First-principles data

Ca3Cd2Al [P4/mmm] by DFT-PBEsol => (ρλ)_c 15.57 10⁻¹⁶ Ω m²
PdPt$_6$Mg [Fm-3m] by PET-OMAD-S (machine-learned potential) => lowest q = 0 optical phonon frequency ν$_{opt}$ (minus sign if imaginary) 93.32 cm⁻¹
In2S2Se [Cc] by DFT-r2SCAN => ΔH$_f$ -0.72 eV per atom
MoS$_3$ (molybdenum trisulfide) [Imma], ε$_{biax}$ = -2% in the (001) plane by DFT-HSE06 => density of electronic states g(E) within roughly 0.2 eV on either side of the Fermi level 0.589 states/eV per atom, energy difference ΔE with respect to the unstrained lattice 8.746 meV atom⁻¹, average in-plane stress (σ$_{xx}$ + σ$_{yy}$)/2 (tensile > 0) -3.425 GPa
ZrTeSe$_4$ [C2/m] by rVV10 => ΔH$_f$ -0.63 eV per atom
Cu$_5$V [Cmmm] by MACE-MPA-0 (machine-learned potential) (remark: not the ground state) => lowest q = 0 optical phonon frequency ν$_{opt}$ (minus sign if imaginary) 136.5 cm⁻¹
SnTi$_5$ [Cmmm] by DFT-HSE06 => mean atomic volume 17.7 Å^3/atom
GaInP$_2$ [Cm] by DFT-PBEsol => ΔH$_f$ -0.28 eV per atom
IrTi$_7$ [Pm-3] by DFT-PBEsol => ΔH$_f$ -0.20 eV per atom
In$_2$Li$_2$Se$_3$Te [C2] by DD-PBE0 => calculated minimum direct band gap 2.553 eV
Zn$_5$HgS$_4$Te$_2$ [Cm] by MGGAC => calculated band-gap energy 1.53 eV
PtFe$_2$ [Fd-3m] by optB86b-vdW => magnetic moment 1.68 μ_B/atom
B3 beryllium telluride, +2.25% [110]/[001] shear strain by HSE06+BSE => refractive index at 589 nm including excitonic effects 3.000; vs measured: unstrained BeTe (F-43m): refractive index = 2.65 (at 589 nm)
Ti$_3$ZrS$_8$ [R-3m] by PET-OMAD-S (machine-learned potential) (remark: doubtful: the cell and its end members may not have kept one structure) => ΔE$_{mix}$ vs. Fd-3m TiS$_2$ and Fd-3m ZrS$_2$ 10.12 meV atom⁻¹
CoB (cobalt monoboride) [P-6m2] by DFT-r2SCAN (remark: without LO-TO splitting) => ω$_{max}$(Γ) 575 cm⁻¹
Mo$_4$W$_3$Ta [Pmmm], ε$_{biax}$ = -1.5% in the (100) plane by rev-vdW-DF2 => density of electronic states g(E) within roughly 0.2 eV on either side of the Fermi level 0.513 states/eV per atom
TiWTa$_2$ [Fm-3m] by LDA+SOC => density of electronic states g(E) within roughly 0.2 eV on either side of the Fermi level 1.401 states/eV per atom
Rb5AgO2Te [P4/mmm] by DFT-HSE06 => cell parameter a 5.666 Å, unit-cell parameter c 9.662 Å, mass density 3.720 g/cm³, mean NN distance 2.671 Å
BiInRb$_2$IBr$_5$ [P1] by DFT-PBEsol (remark: without LO-TO splitting) => ω$_{max}$(Γ) 143 cm⁻¹
Pt$_4$Te$_4$SSe$_3$ [Cm] by r2SCAN+rVV10 (remark: without LO-TO splitting) => ω$_{max}$(Γ) 293 cm⁻¹
NiScLiSi [F-43m] by DFT-PBEsol => ΔH$_f$ -0.68 eV per atom
Ba2CoO3 [Immm] by BEEF-vdW => ΔH$_f$ -2.11 eV per atom
CrMo$_2$NbO$_6$ [R3] by DFT-PBEsol (remark: doubtful) => density of electronic states g(E) within roughly 0.2 eV on either side of the Fermi level 0.367 states/eV per atom, DOS spin polarization near E$_F$ -18.30 %, G$_{VRH}$ 63.26 GPa, isotropic Young's modulus in the Voigt–Reuss–Hill (VRH) scheme 173.8 GPa, C$_{11}$ 245.8 GPa, C$_{12}$ 183.2 GPa
Zn$_3$Mg$_2$STe$_4$ [R3m] by DFT-r2SCAN (remark: without LO-TO splitting) => ω$_{max}$(Γ) 361 cm⁻¹